Calculated properties

monoclinic Al3PtRu2 (P2/m, #10) by DFT (r2SCAN) → density of states N(E) averaged over approximately EF ± 0.4 eV 0.309 states/eV per atom
trigonal S5Te3Ti4 (P3m1, #156) by r2SCAN+rVV10 → density of states N(E) averaged over approximately EF ± 0.4 eV 0.464 states/eV per atom
cubic In5Mg3Ni4 (P-43m, #215) by SOGGA → density of states N(E) averaged over approximately EF ± 0.4 eV 0.521 states/eV per atom
triclinic LiMg3Pt4Sc4 (P-1, #2) by DFT (r2SCAN) → density of states N(E) averaged over approximately EF ± 0.4 eV 0.571 states/eV per atom, highest zone-center phonon frequency of the computed cell 472.4 cm^-1, mixing energy relative to MgScPt and LiScPt in the Cmcm structure 3.463 meV per atom
orthorhombic Ni3O4 (Cmmm, #65) by optB86b-vdW+U (remark: not the ground state; doubtful) → density of states N(E) averaged over approximately EF ± 0.4 eV 0.698 states/eV per atom
HfPd2Al (I4/mmm) by DFT-PBEsol → density of states N(E) averaged over approximately EF ± 0.4 eV 0.541 states/eV per atom, relative energy vs. the Fm-3m polymorph 0.46 meV per atom
tetragonal AgCo2Hf (P4/mmm, #123) by DFT (LDA) → density of states N(E) averaged over approximately EF ± 0.4 eV 0.947 states/eV per atom, spin polarisation in the vicinity of the Fermi level -49.76 %, maximum local spin moment 0.454 Bohr magnetons
monoclinic Pd5Zn (C2/m, #12) by DFT (r2SCAN) → density of states N(E) averaged over approximately EF ± 0.4 eV 1.075 states/eV per atom
tetragonal As6Hf4PbSi (I-42m, #121) by rev-vdW-DF2 → density of states N(E) averaged over approximately EF ± 0.4 eV 0.398 states/eV per atom
Ga3AlNSb3 (Pm) by DFT-PBEsol → density of states N(E) averaged over approximately EF ± 0.4 eV 0.192 states/eV per atom, highest zone-center phonon frequency of the computed cell 514.1 cm^-1
Hf5Zn (P4/mmm) by HSEsol → density of states N(E) averaged over approximately EF ± 0.4 eV 0.790 states/eV per atom
monoclinic AsGa6P2Sb3 (C2/m, #12) by BEEF-vdW → density of states N(E) averaged over approximately EF ± 0.4 eV 0.443 states/eV per atom
W3VSe4Te4 (Pmm2) by DFT (LDA) → density of states N(E) averaged over approximately EF ± 0.4 eV 0.320 states/eV per atom
orthorhombic Mn7S3Te4 (Imm2, #44), in the unit cell of Zn7S3Te4 by BLYP → density of states N(E) averaged over approximately EF ± 0.4 eV 0.779 states/eV per atom, spin polarisation in the vicinity of the Fermi level -35.90 %, maximum local spin moment 4.277 Bohr magnetons
orthorhombic Nb2Ti6VZn3 (Cmmm, #65), (001)-plane biaxial strain: +2.4%, cell clamped out of plane by DFT (r2SCAN) → density of states N(E) averaged over approximately EF ± 0.4 eV 1.319 states/eV per atom, energy difference ΔE with respect to the unstrained lattice 15.42 meV per atom, mean in-plane stress σ∥ (positive = tensile) 5.853 GPa
monoclinic Ta5Ti (P2/m, #10) by hybrid DFT (HSE06) → density of states N(E) averaged over approximately EF ± 0.4 eV 1.119 states/eV per atom
orthorhombic Al3In3Mg2 (C222, #21) by DFT-PBEsol → density of states N(E) averaged over approximately EF ± 0.4 eV 0.399 states/eV per atom, highest zone-center phonon frequency of the computed cell 237.1 cm^-1, mixing energy relative to MgIn3 and MgAl3 in the I4/mmm structure 60.63 meV per atom
monoclinic Pt5W (P2/m, #10) by AM05 → density of states N(E) averaged over approximately EF ± 0.4 eV 0.908 states/eV per atom
HfInN2 (P4/mmm) by r2SCAN+SOC → density of states N(E) averaged over approximately EF ± 0.4 eV 0.272 states/eV per atom
Zn2Co2N (P4/mmm) by DFT (LDA) → density of states N(E) averaged over approximately EF ± 0.4 eV 0.732 states/eV per atom, spin polarisation in the vicinity of the Fermi level -11.53 %, maximum local spin moment 0.494 Bohr magnetons
A15 Nb3Pt (Pm-3n, #223) by SG4 → density of states N(E) averaged over approximately EF ± 0.4 eV 1.079 states/eV per atom
δ-Cr by HISS → density of states N(E) averaged over approximately EF ± 0.4 eV 0.327 states/eV per atom
orthorhombic GaHfVZn (F222, #22) by WC → density of states N(E) averaged over approximately EF ± 0.4 eV 0.722 states/eV per atom
rhombohedral Al8Ta3Y (R3m, #160), in the unit cell of YZr3Al8 by SOGGA → density of states N(E) averaged over approximately EF ± 0.4 eV 0.512 states/eV per atom
tetragonal CaCdGe (P4/nmm, #129) by r2SCAN+D3(BJ)-ATM → density of states N(E) averaged over approximately EF ± 0.4 eV 0.180 states/eV per atom
tetragonal As6Hf4PbSn (I-42m, #121), in the unit cell of Hf4PbGeAs6 by rMS-RPBEl → density of states N(E) averaged over approximately EF ± 0.4 eV 0.378 states/eV per atom
orthorhombic Ag3Au2In2Ni (C222, #21) by DFT (r2SCAN) → density of states N(E) averaged over approximately EF ± 0.4 eV 0.385 states/eV per atom, highest zone-center phonon frequency of the computed cell 176.8 cm^-1, mixing energy relative to AuAg2In and AuNi2In in the I-4m2 structure 35.18 meV per atom
La4Ru4SiGe3 (I4mm) by DFT (r2SCAN) → density of states N(E) averaged over approximately EF ± 0.4 eV 0.667 states/eV per atom, highest zone-center phonon frequency of the computed cell 340.5 cm^-1, mixing energy relative to LaRuGe and LaRuSi in the P4/nmm structure 0.157 meV per atom
tetragonal InY10Zn (I4/mmm, #139) by DFT (LDA) → density of states N(E) averaged over approximately EF ± 0.4 eV 1.258 states/eV per atom, mixing energy relative to Y5Zn and Y5In in the P4/mmm structure 11.91 meV per atom
triclinic AgO4S (P-1, #2), (010)-plane biaxial strain: +3%, cell clamped out of plane by DFT (r2SCAN) → density of states N(E) averaged over approximately EF ± 0.4 eV 0.314 states/eV per atom, energy difference ΔE with respect to the unstrained lattice 4.510 meV per atom, mean in-plane stress σ∥ (positive = tensile) 1.622 GPa
tetragonal Pb7Pd5 (I4mm, #107) by DFT-PBEsol → density of states N(E) averaged over approximately EF ± 0.4 eV 0.461 states/eV per atom, Voigt–Reuss–Hill shear modulus 20.02 GPa, E_Hill 55.69 GPa, C11 121.2 GPa, C12 73.59 GPa, C13 68.89 GPa
orthorhombic Al2Co4GaSn (Pmmm, #47) by DFT (r2SCAN) → density of states N(E) averaged over approximately EF ± 0.4 eV 0.390 states/eV per atom, spin polarisation in the vicinity of the Fermi level 21.83 %, highest zone-center phonon frequency of the computed cell 330.6 cm^-1, maximum local spin moment 0.845 Bohr magnetons, mixing energy relative to Co4GaAl3 and Co4GaSn3 in the Pmmm structure 20.63 meV per atom